Computed values

Task: estimate the r²SCAN result for NiAs-type manganese antimonide.
Answer: near-Fermi-level density of states (DOS, window half-width ≈ 0.4 eV) 0.402 states/eV per atom, spin polarisation of the electronic states near the Fermi level 6.76 % and highest spin moment of any atom 3.662 μ_B
Experiment gives it an ordered moment of 3.3 μB (NiAs type, powder, for Mn, 293 K, magnetic form factor extrapolated to zero scattering vector, neutron diffraction).

Q: What does rev-vdW-DF2 give for arsenic replacing tellurium (next to 1 Hf and 2 Ti) in ordered Hf₀.₅Ti₀.₅SeTe [Pm, No. 6] (on 1 of 8 sublattice sites)?
A: The near-Fermi-level density of states (DOS, window half-width ≈ 0.4 eV) is 0.342 states/eV per atom.

Task: estimate the GGA-PBE result for gallium replacing germanium in WGeSi [I4mm, No. 107] (on 1 of 9 sublattice sites).
Answer: near-Fermi-level density of states (DOS, window half-width ≈ 0.4 eV) 0.213 states/eV per atom

Task: estimate the GGA-PBEsol result for LiHg₂Bi [Fm3̄m, No. 225].
Answer: near-Fermi-level density of states (DOS, window half-width ≈ 0.4 eV) 0.321 states/eV per atom

Task: estimate the PBE+D3(BJ) result for a neutral missing selenium atom (next to 3 W) in WVSe₄ [P6̄m2, No. 187] (supercell of 24 atoms).
Answer: near-Fermi-level density of states (DOS, window half-width ≈ 0.4 eV) 0.341 states/eV per atom, spin polarisation of the electronic states near the Fermi level -23.96 %, net spin magnetic moment per cell 3.484 μ_B and highest spin moment of any atom 0.853 μ_B

Task: estimate the r²SCAN result for a neutral Si vacancy (next to 4 Co and 6 Si) in PdCo3Si8 [Cmmm] (24-atom cell).
Answer: near-Fermi-level density of states (DOS, window half-width ≈ 0.4 eV) 0.351 states/eV per atom

Task: estimate the LDA (VWN) result for Al substituting for Hg in PrHg2Cd [Fm-3m] (12.5% Al) (remark: not the ground state).
Answer: near-Fermi-level density of states (DOS, window half-width ≈ 0.4 eV) 2.219 states/eV per atom, spin polarisation of the electronic states near the Fermi level 81.35 %, net spin magnetic moment per cell 9.156 μ_B and highest spin moment of any atom 2.139 μ_B

Task: estimate the rev-vdW-DF2 result for a neutral Te-on-Sn antisite (next to 3 S and 3 Te) in Sn2S3Te [P3m1] (24-atom cell) (remark: doubtful).
Answer: near-Fermi-level density of states (DOS, window half-width ≈ 0.4 eV) 0.262 states/eV per atom

Task: estimate the AM05 result for Fe₄Pt₅Ni₇ [P4̄m2, No. 115].
Answer: near-Fermi-level density of states (DOS, window half-width ≈ 0.4 eV) 0.939 states/eV per atom, spin polarisation of the electronic states near the Fermi level -52.03 % and highest spin moment of any atom 3.007 μ_B

Task: estimate the WC result for Ti4AlGeC2 [P-6m2].
Answer: near-Fermi-level density of states (DOS, window half-width ≈ 0.4 eV) 0.378 states/eV per atom

Task: estimate the r2SCAN+D3(BJ) result for PtSeTe [P3m1, No. 156].
Answer: near-Fermi-level density of states (DOS, window half-width ≈ 0.4 eV) 0.280 states/eV per atom

Q: What does LDA give for In₂GaSb₃ [P3m1, No. 156] (remark: doubtful)?
A: The near-Fermi-level density of states (DOS, window half-width ≈ 0.4 eV) is 0.053 states/eV per atom.